Simulation summary

methylated amorphous SiO₂ with 2.8 × 10¹⁴ Si-CH₃/cm² and 1.4 × 10¹⁴ OH/cm² (SiOCH model), reaction O-H* + Ru(tmm)(CO)3 → O-Ru(CO)3(tmm·H)* (Ru(tmm)(CO)3 = tricarbonyl(trimethylenemethane)ruthenium) at a full inhibitor layer of butanoic acid (bound by nPrCOOH + OH* → C4H7O2* + H2O; 0.7 per nm²), 1.45 nm² surface unit cell | rev-vdW-DF2//r2SCAN+rVV10 (remark: not checked against measurements; one patch of a glass that a learned potential made; the slab may have a lower form) | apparent activation energy relative to the separated reactants: 2.08 eV | energy barrier with respect to the adsorbed state: 2.56 eV | increase in TS energy caused by the inhibitor, relative to the uninhibited surface, each at its best site: 1.61 eV | final-state energy with products adsorbed, relative to reactants at infinite separation: 1.19 eV
clean Ru(0001), reaction Ru(PhEt)(Et-chd) → Ru(PhEt)* + Et-chd* (Ru(PhEt)(Et-chd) = (1-ethyl-1,4-cyclohexadiene)(ethylbenzene)ruthenium) at a full inhibitor layer of acetic acid (bound by AcOH → C2H3O2* + ½ H2; 7.6 per nm²), 1.57 nm² surface unit cell | rev-vdW-DF2//r2SCAN+rVV10 (remark: not checked against measurements; a structure isn't fully relaxed; a surface atom is drawn up, over an unknown barrier; from a constrained structure, not a true saddle; its electronic state is in doubt) | apparent activation energy relative to the separated reactants: 6.07 eV | energy barrier with respect to the adsorbed state: 6.52 eV | increase in TS energy caused by the inhibitor, relative to the uninhibited surface, each at its best site: 7.73 eV
amorphous HfO₂ with 6.7 OH/nm², reaction O-H* + Hf(NMe2)4 → O-Hf(NMe2)3* + HNMe2 (Hf(NMe2)4 = tetrakis(dimethylamido)hafnium) at a full inhibitor layer of trimethoxy(propyl)silane (bound by Si(nPr)(OMe)3 + H* → SiC5H13O2* + CH4O; 2.5 per nm²), 1.19 nm² surface unit cell | rev-vdW-DF2//r2SCAN+rVV10 (remark: not checked against measurements; an unconfirmed saddle; one patch of a glass that a learned potential made) | apparent activation energy relative to the separated reactants: 2.19 eV | energy barrier with respect to the adsorbed state: 2.77 eV | increase in TS energy caused by the inhibitor, relative to the uninhibited surface, each at its best site: 3.86 eV
hydroxylated α-Al₂O₃ substrate, (0001) face, bridging OH site density 15.3 nm⁻², reaction O-H* + HfI4 → O-HfI3* + HI (first ligand exchange), surface cell area 1.37 nm² | HSE06-D3(BJ)//r2SCAN+rVV10 (remark: r2SCAN+rVV10 missed its lab check on barriers; a lower path may exist) | TS energy vs. separated reactants: -1.63 eV | reverse reaction barrier relative to the adsorbed product state: 0.83 eV